{"formula": "cadmium beryllium sulfide Cd4BeS5", "sg": "I-4m2", "xc": "DFT (PBEsol)", "lowest optical phonon at the zone centre (negative if imaginary) [cm⁻¹]": 40.66}